* K4NiO4 (C2/m): r2SCAN meta-GGA mean first-shell distance at the K site 2.716 Å